Crystal  System  Method  Remark  Result
polar tetragonal (P4mm) PbTiO3(001) slab between the (001) faces of two short-circuited platinum electrodes  17 cation planes thick, ending in TiO2, fcc Pt strained to fit the film, abrupt single-domain model  RPBE on r²SCAN+rVV10 geometries  the same calculation in r2SCAN+rVV10 missed its lab check; a band edge may be pinned at the Fermi level; includes any change in the interface's bonding  electron barrier change ΔΦ_n upon polarization switching (away from the electrode minus toward it) 0.48 eV
ferroelectric Pca2_1 Hf0.5Zr0.5O2(001) film sandwiched between Mo(110) electrodes under short-circuit conditions  8 cation planes thick, ordered alloy, bcc Mo strained to fit the film, abrupt single-domain model, polarization counted from cubic fluorite, with 1/2 O added for each outermost cation at its top interface, at the top electrode  TASK on r²SCAN+rVV10 geometries  the same calculation in r2SCAN+rVV10 missed its lab check; includes any change in the interface's bonding  electron barrier change ΔΦ_n upon polarization switching (away from the electrode minus toward it) -0.08 eV
a shorted capacitor of polar (Pca21) Hf0.5Zr0.5O2 (111) between Ru(0001) electrodes  6 cation planes thick, ordered alloy, hcp Ru strained to fit the film, abrupt single-domain model, polarization counted from cubic fluorite, with Al in place of all the outermost cations and 1/2 O removed for each outermost cation at its top interface, at the top electrode  TASK on r²SCAN+rVV10 geometries  the same calculation in r2SCAN+rVV10 missed its lab check; includes any change in the interface's bonding  electron barrier change ΔΦ_n upon polarization switching (away from the electrode minus toward it) 0.16 eV
ferroelectric Pca2_1 Hf0.5Zr0.5O2(001) film sandwiched between W(110) electrodes under short-circuit conditions  8 cation planes thick, ordered alloy, bcc W strained to fit the film, abrupt single-domain model, polarization counted from cubic fluorite, with 1/2 F added for each outermost cation at its top interface, at the top electrode  r²SCAN+rVV10  this method missed its lab check; includes any change in the interface's bonding  electron barrier change ΔΦ_n upon polarization switching (away from the electrode minus toward it) -0.51 eV; n-type Schottky barrier shift for P away from the electrode relative to P toward it, rescaled to a thick ferroelectric layer -0.45 eV; λ_eff -0.037 Å
shorted PbTiO3 FeCAP (P4mm phase, (001) orientation) with RuO2-terminated SrRuO3(001) on both sides  17 cation planes thick, ending in PbO, cubic perovskite SrRuO3 strained to fit the film, abrupt single-domain model, with Ba in place of all the outermost cations at its top interface, at the top electrode  TASK on r²SCAN+rVV10 geometries  the same calculation in r2SCAN+rVV10 missed its lab check; carriers spilled into the film in r2SCAN+rVV10, so barriers and fields reflect a pinned band edge, not the interface; sensitive to spin; a band edge is near the Fermi level in r2SCAN+rVV10, so carriers may spill into the film; includes any change in the interface's bonding  electron barrier change ΔΦ_n upon polarization switching (away from the electrode minus toward it) 2.12 eV